DFT results

Q: What does PET-MAD-S 1.6 (machine-learned potential) give for ordered Sn0.25Ge0.375Si0.375 in Cm (-1.2% strain applied along the [100] axis)?
A: The total energy per atom referenced to zero strain is 1.211 meV atom⁻¹ and the stress along the uniaxial loading direction (positive for tension) is -1.331 GPa.